HSE06 on r²SCAN geometries gives a Ga atom (bonded to 4 O; 3.90 Å from the defect) at an O vacancy (charge 0; the missing O was bonded to 2 In and 1 Ga; nearest metals In at 1.7 Å, In at 1.8 Å, Ga at 2.4 Å, Ga at 3.5 Å and In at 3.7 Å) in amorphous InGaZnO4 (cooled at 270 K/ps) (remark: such values missed their lab check; a learned potential made the glass; includes a lasting rearrangement of the glass) a nuclear quadrupole coupling constant C_Q of ⁷¹Ga of -14.6 MHz.